First-principles data

reaction Ir(Me-amd)(CO)2* → Ir(CO)2* + Me-amd* on Ir(111) precovered with 5.6 NH per nm², 1.61 nm² cell, Me-amd: N,N'-dimethylacetamidinate; RPBE//rev-vdW-DF2 (remark: the layer has a lower arrangement that the search missed; the layer rearranges into a higher form than its reference, and a lower one may exist; the search may have missed a lower arrangement of the layer; the reactant is unbound in this method, so this means little); activation energy from the adsorbed reactant 0.28 eV
reaction Al(Me-amd)Cl2* → Al(Me-amd)Cl* + Cl* on Al-terminated Ni2Al3(10-11), Me-amd: N,N'-dimethylacetamidinate; optB88-vdW//rev-vdW-DF2 (remark: the same calculation in rev-vdW-DF2 missed its lab check; the barrier may be far too high, as the path may not begin at the reactant's lowest pose); activation energy from the adsorbed reactant 0.57 eV; apparent activation energy relative to the gas-phase reactant -2.28 eV
the reaction SiH2I2* → SiH2I* + I* on Si-terminated tetragonal MoSi2(112) precovered with 5.6 I per nm², 1.24 nm² cell; r2SCAN+rVV10//rev-vdW-DF2 (remark: the same calculation in rev-vdW-DF2 missed its lab check on clean surfaces' barriers; the surface itself rearranges; the barrier may be far too high, as the path may not begin at the reactant's lowest pose; the layer rearranges into a higher form than its reference, and a lower one may exist; the search may have missed a lower arrangement of the layer); activation energy from the adsorbed reactant 1.39 eV
the reaction Rh(EtCp)(cod)* → Rh(cod)* + (EtCp)* on Rh(111) precovered with 5.7 NH per nm², 1.57 nm² cell, cod: 1,5-cyclooctadiene; rev-vdW-DF2 (remark: this method missed its lab check on clean surfaces' barriers; the saddle is mainly another motion than the bond's breaking); activation energy from the adsorbed reactant 1.24 eV
dissociation of adsorbed HCOOH into adsorbed COOH and H on CO-precovered Ru(0001) (5.9 CO per nm²), simulation cell of 1.02 nm² in the surface plane; RPBE//rev-vdW-DF2 (remark: the barrier may be too high, as the path starts above the reactants' lowest state; the reactant is unbound in this method, so this means little); activation energy from the adsorbed reactant 0.40 eV
reaction NiCp(NO)* → Ni(Cp)* + NO* on Ni/Si-terminated NiSi(111) precovered with 2.6 H per nm², simulation cell of 1.16 nm² in the surface plane; optB88-vdW//rev-vdW-DF2 (remark: the same calculation in rev-vdW-DF2 missed its lab check on clean surfaces' barriers; the layer rearranges into a higher form than its reference, and a lower one may exist); activation energy from the adsorbed reactant 0.22 eV; apparent activation energy relative to the gas-phase reactant -2.15 eV; ΔE_TS relative to the clean surface (gas-phase reference for both) 0.42 eV
the reaction Al(CH3)3* → Al(CH3)2* + CH3* on Al/Ni-terminated NiAl(110) precovered with 1.2 iPr-dad per nm², 1.64 nm² cell, iPr-dad: 1,4-diisopropyl-1,4-diazabutadiene; r2SCAN+rVV10//rev-vdW-DF2 (remark: the same calculation in rev-vdW-DF2 missed its lab check on clean surfaces' barriers); activation energy from the adsorbed reactant 0.08 eV; activation energy of the reverse reaction from the separately adsorbed products 0.40 eV; apparent activation energy relative to the gas-phase reactant -1.07 eV
CH3CH(CH3)CH3* → CH3CH(CH2)CH3* + H* on the Al-terminated D0₂₃ ZrAl3(110) surface; rev-vdW-DF2 (remark: this method missed its lab check); activation energy from the adsorbed reactant 1.41 eV; apparent activation energy relative to the gas-phase reactant 1.05 eV
elementary step Al(C2H5)2(Cp)* -> Al(C2H5)2* + (Cp)* on the Al/Ru-terminated RuAl(110) slab; rev-vdW-DF2 (remark: this method missed its lab check; an adsorbate's ring lies on the surface, and has nearly left its metal); activation energy from the adsorbed reactant 0.22 eV
F elimination from adsorbed SiFI3 to adsorbed SiI3 on Si-terminated ZrSi2(021) (lattice axes c < a < b); RPBE//rev-vdW-DF2 (remark: the path may rise further; only an estimate, as no saddle converged; further bonds break past the saddle; the reactant is unbound in this method, so this means little); activation energy from the adsorbed reactant 0.06 eV
surface reaction C2H5_ads → CH3CH_ads + H_ads on HfN(100), Hf/N termination; rev-vdW-DF2 (remark: this method missed its lab check); activation energy from the adsorbed reactant 1.46 eV
Mo((CH3)3CN)2(N(CH3)2)2* → Mo((CH3)3CN)2(N(CH3)2)* + N(CH3)2* step on Mo(321) with a preadsorbed NH layer of 9.0 nm⁻², simulation cell of 1.67 nm² in the surface plane; optB88-vdW//rev-vdW-DF2 (remark: the same calculation in rev-vdW-DF2 missed its lab check on clean surfaces' barriers; the layer rearranges into a higher form than its reference, and a lower one may exist; it may split as it lands; the search may have missed a lower arrangement of the layer); activation energy from the adsorbed reactant 0.34 eV
reaction Cu(CH3)* → Cu* + CH3* on Al/Cu-terminated η2-CuAl(001) (axes b < c < a); r2SCAN+rVV10//rev-vdW-DF2 (remark: the same calculation in rev-vdW-DF2 missed its lab check); activation energy from the adsorbed reactant 0.79 eV
reaction Al(CH3CH(CH2)CH3)(hfac)* → Al(hfac)* + CH3CH(CH2)CH3* on Al/Cu-terminated θ-CuAl2(101), hfac: hexafluoroacetylacetonate; r2SCAN+rVV10//rev-vdW-DF2 (remark: the same calculation in rev-vdW-DF2 missed its lab check); activation energy from the adsorbed reactant 0.76 eV
surface reaction CH2N(CH2)CH2CH2N_ads → CH2N(CH)CH2CH2N_ads + H_ads on CoSi2(110), Co/Si termination; optB88-vdW//rev-vdW-DF2 (remark: the same calculation in rev-vdW-DF2 missed its lab check); activation energy from the adsorbed reactant 0.73 eV
scission of surface-bound Al(CH3)2F into surface-bound Al(CH3)F and CH3 on the Al/Co termination of CoAl(110); RPBE//rev-vdW-DF2; activation energy from the adsorbed reactant 0.36 eV; apparent activation energy relative to the gas-phase reactant -0.11 eV
the reaction Ir(PF3)* → Ir* + PF3* on Si-terminated IrSi(011) (axes b < a < c) precovered with 10.2 P per nm², 1.57 nm² cell; optB88-vdW//rev-vdW-DF2 (remark: the same calculation in rev-vdW-DF2 missed its lab check on clean surfaces' barriers); activation energy from the adsorbed reactant 1.59 eV; ΔE_TS relative to the clean surface (gas-phase reference for both) -0.53 eV
surface reaction SiF4* ⟶ SiF3* + F* over Si-terminated MnP-type RhSi (011) (b < a < c) bearing 15.2 Si per nm² of precoverage, simulation cell of 1.58 nm² in the surface plane; rev-vdW-DF2 (remark: this method missed its lab check on clean surfaces' barriers); activation energy from the adsorbed reactant 0.83 eV; activation energy of the reverse reaction from the separately adsorbed products 1.54 eV; apparent activation energy relative to the gas-phase reactant 0.58 eV
Ni(CH2CHCH2)2* → Ni(CH2CHCH2)(CH2CHCH)* + H* over Si-terminated NiSi2(111) in the presence of 2.6 N(CH3)2 per nm², simulation cell of 1.15 nm² in the surface plane; RPBE//rev-vdW-DF2 (remark: the reactant is unbound in this method, so this means little); activation energy from the adsorbed reactant 1.32 eV